Computed values

Compound & Space group & Case & Method & Remark & Result \\
\hline
Al2NP & P3m1 & at 5 GPa & DFT (r2SCAN) & - & min. optical phonon freq. at Γ (imag. as negative) 80.78 1/cm \\
BeHgS2 & R3m & - & DFT (PBE) & - & min. optical phonon freq. at Γ (imag. as negative) 57.95 1/cm \\
tetradymite-type Sb2SeTe2 & R-3m & -1.6% biaxial strain in the (0001) plane & vdW-DF-C09 & - & min. optical phonon freq. at Γ (imag. as negative) 53.37 1/cm \\
GaCu2Zn & P4/mmm & - & SevenNet-l3i5 (machine-learned potential) & - & min. optical phonon freq. at Γ (imag. as negative) 99.07 1/cm \\
ordered ZnS$_{0.5}$Se$_{0.5}$ & P3m1, no. 156 & - & PET-MAD-S 1.6 (machine-learned potential) & - & min. optical phonon freq. at Γ (imag. as negative) 48.66 1/cm \\
Ni6Sn2BiSb & Pmm2 & - & MACE-MPA-0 (machine-learned potential) & - & min. optical phonon freq. at Γ (imag. as negative) 47.65 1/cm \\
ordered Mg$_{0.5}$Zn$_{0.5}$Se & P3m1, no. 156 & uniaxial strain ε = -0.5% along [1$\bar{1}$00] & DFT (PBE) & - & min. optical phonon freq. at Γ (imag. as negative) 52.53 1/cm; mean electronic dielectric constant ε$_{∞}$ 5.865; mean long-wavelength refractive index 2.422 \\
MgZnGeO$_{4}$ & Imma, no. 74 & - & rigid-ion Morse (force field) & - & min. optical phonon freq. at Γ (imag. as negative) 127.0 1/cm \\
Pd$_{2}$CuAg & C2/m, no. 12 & - & DFT (PBE) & - & min. optical phonon freq. at Γ (imag. as negative) 87.21 1/cm \\
Sc$_{2}$MoN$_{2}$O$_{2}$ & P$\bar{6}$m2, no. 187 & - & MACE-MPA-0 (machine-learned potential) & - & min. optical phonon freq. at Γ (imag. as negative) -283.3 1/cm \\
Ti$_{4}$Mo$_{2}$CN & P$\bar{3}$m1, no. 164 & - & PET-MAD-S 1.6 (machine-learned potential) & - & min. optical phonon freq. at Γ (imag. as negative) -48.18 1/cm \\
BiFeAl2O6 & R3 & - & PET-OMat-S (machine-learned potential) & not the ground state & min. optical phonon freq. at Γ (imag. as negative) 127.7 1/cm \\
MoAg & Cmmm, no. 65 & +2% biaxial strain in (100), no Poisson relaxation & DFT (PBE) & - & min. optical phonon freq. at Γ (imag. as negative) 69.37 1/cm \\
hcp Ti & - & (0001) in-plane biaxial strain of -1% & DFT (PBEsol) & - & min. optical phonon freq. at Γ (imag. as negative) 119.8 1/cm \\
TaCo$_{2}$Al & P4/mmm, no. 123 & - & SevenNet-0 (machine-learned potential) & - & min. optical phonon freq. at Γ (imag. as negative) 90.37 1/cm \\
PtPdGa$_{2}$ & P4/mmm, no. 123 & with the lattice vectors of PtNiGa$_{2}$ & DFT (PBEsol) & - & min. optical phonon freq. at Γ (imag. as negative) 84.95 1/cm \\
ordered W$_{0.5}$Mo$_{0.5}$S$_{2}$ & P$\bar{6}$m2, no. 187 & under 0.5 GPa & SevenNet-0+D3(BJ) (machine-learned potential) & - & min. optical phonon freq. at Γ (imag. as negative) 29.95 1/cm \\
ordered Sn$_{0.25}$Si$_{0.75}$ & R3m, no. 160 & - & CHGNet 0.3.0 (machine-learned potential) & - & min. optical phonon freq. at Γ (imag. as negative) 57.40 1/cm \\
La$_{2}$WO$_{6}$ & Ccce, no. 68 & - & PET-OMAD-S (machine-learned potential) & - & min. optical phonon freq. at Γ (imag. as negative) 33.67 1/cm \\
TiVGa$_{5}$ & Pmc2$_{1}$, no. 26 & - & PET-OMAD-S (machine-learned potential) & - & min. optical phonon freq. at Γ (imag. as negative) 73.69 1/cm \\
breithauptite (NiSb) & P6$_{3}$/mmc, no. 194 & uniaxial strain ε = +1% along [0001] & MACE-MPA-0 (machine-learned potential) & - & min. optical phonon freq. at Γ (imag. as negative) 119.7 1/cm \\
LiSrLaNb$_{3}$O$_{9}$ & P3m1, no. 156 & - & SevenNet-0 (machine-learned potential) & - & min. optical phonon freq. at Γ (imag. as negative) -133.5 1/cm \\
CuPt-ordered Ga$_{0.5}$Al$_{0.5}$As & - & - & GFN1-xTB (tight binding) & - & min. optical phonon freq. at Γ (imag. as negative) 43.96 1/cm \\
LaHg$_{2}$ & P6/mmm, no. 191 & with the lattice vectors of LaGa$_{2}$ & DFT-LDA & - & min. optical phonon freq. at Γ (imag. as negative) -88.73 1/cm \\
YScN2 & P4/mmm & -4.5% uniaxial strain along [100], other dimensions held & DFT (PBEsol) & - & min. optical phonon freq. at Γ (imag. as negative) -177.0 1/cm \\
InTe & - & isolated sheet, with the lattice vectors of InSe & PBE+D4 & - & min. optical phonon freq. at Γ (imag. as negative) 26.75 1/cm \\
InGa$_{3}$TeSe$_{3}$ & P3m1, no. 156 & under +1.2% shear between [1$\bar{1}$00] and [11$\bar{2}$0] & MACE-MPA-0+D3(BJ) (machine-learned potential) & - & min. optical phonon freq. at Γ (imag. as negative) 20.94 1/cm \\
perovskite-type Mn4C & Pm-3m & - & PET-OMat-S (machine-learned potential) & - & min. optical phonon freq. at Γ (imag. as negative) 121.9 1/cm \\
ScCu$_{2}$GaO$_{4}$ & P$\bar{3}$m1, no. 164 & - & DFT (r2SCAN) & - & min. optical phonon freq. at Γ (imag. as negative) 52.61 1/cm \\
ordered PbSe$_{0.5}$Te$_{0.5}$ & R$\bar{3}$m, no. 166 & (0001) in-plane biaxial strain of -1% & DFT (PBE) & - & min. optical phonon freq. at Γ (imag. as negative) 20.31 1/cm \\
Ge3Sn & P63mc & - & DFT (PBE) & - & min. optical phonon freq. at Γ (imag. as negative) 37.22 1/cm \\
TiSi & Cmmm & +3% biaxial strain in the (001) plane & DFT-LDA & - & min. optical phonon freq. at Γ (imag. as negative) 124.9 1/cm \\